At the harmonic transition-state theory on RPBE//rev-vdW-DF2 level, the reaction Ru(Me-amd)(CO)* → Ru(CO)* + Me-amd* on Ru(10-11) (Me-amd: N,N'-dimethylacetamidinate) shows a log10 of the backward rate constant in s⁻¹ (300 °C, per site at unit coverages) of 7.4.
According to harmonic transition-state theory on RPBE//rev-vdW-DF2, the Cl-transfer step from adsorbed SiCl2(CH3)2 to the Ni(111) surface, SiCl2(CH3)2* → SiCl(CH3)2* + Cl* (remark: further bonds break past the saddle) has a log10 of the backward rate constant in s⁻¹ (300 °C, per site at unit coverages) of -0.3 and a log10 of the reaction probability per collision from the gas (300 °C) of -15.7.
At the harmonic transition-state theory on optB88-vdW//rev-vdW-DF2 level, the reaction Si3H8* + Br* → SiH3SiH2SiH2* + HBr* on Si-terminated Mo3Si(110) (remark: the same calculation in rev-vdW-DF2 missed its lab check on barriers; an adsorbate has partly split) shows a log10 of the backward rate constant in s⁻¹ (300 °C, per site at unit coverages) of 10.8.
According to harmonic transition-state theory on rev-vdW-DF2, the reaction MoN(CO)2* → Mo(CO)2* + N* on Mo/N-terminated β-Mo2N(001) (remark: this method missed its lab check on barriers; the surface itself rearranges; the barrier may be far too high, as the path may not begin at the reactant's lowest pose) has a log10 of the backward rate constant in s⁻¹ (300 °C, per site at unit coverages) of 0.9.
According to harmonic transition-state theory on RPBE//rev-vdW-DF2, the Al(CH3)3* + RhCl3* → Al(CH3)3Cl* + RhCl2* step on the (110) surface of RhAl with mixed Al/Rh termination (remark: a pose with a barely broken bond is lower; close to its periodic image, so may depend on the cell's size; further bonds break past the saddle) has a log10 of the backward rate constant in s⁻¹ (300 °C, per site at unit coverages) of 5.7.
According to harmonic transition-state theory on optB88-vdW//rev-vdW-DF2, H loss from adsorbed cyclo[CH(SiH)CHCHCHCH] to give adsorbed cyclo[CH(Si)CHCHCHCH] and adsorbed H on Sc/Si-terminated ScSi(010) (axes ordered c < a < b) (remark: the same calculation in rev-vdW-DF2 missed its lab check on barriers) has a log10 of the backward rate constant in s⁻¹ (300 °C, per site at unit coverages) of 8.0.
At the harmonic transition-state theory on rev-vdW-DF2 level, the reaction SiCl3N(C(CH3)(NCH(CH3)2))(CH(CH3)2)* → iPr-amd* + SiCl3* on Ni/Si-terminated NiSi(111) (iPr-amd: N,N'-diisopropylacetamidinate) (remark: this method missed its lab check on barriers; only an estimate, as no saddle converged) shows a log10 of the backward rate constant in s⁻¹ (300 °C, per site at unit coverages) of -11.8 and a log10 of the reaction probability per collision from the gas (300 °C) of -7.7.
At the harmonic transition-state theory on r2SCAN+rVV10//rev-vdW-DF2 level, the Br-transfer step from adsorbed BBr2 to the Mo(110) surface, BBr2* → BBr* + Br* (remark: the same calculation in rev-vdW-DF2 missed its lab check on barriers; no saddle, as the path falls straight to the products; a reactant or product has no intact minimum) shows a log10 of the backward rate constant in s⁻¹ (300 °C, per site at unit coverages) of 2.8.